First-principles data

As1 Bi1 Mg1 Sn2 (space group Cmc2_1) / LDA (remark: doubtful: it includes the strain energy of another functional's geometry) / mixing enthalpy with respect to Cmc21 MgSn2As2 and Cmc21 MgSn2Bi2 17.94 meV atom⁻¹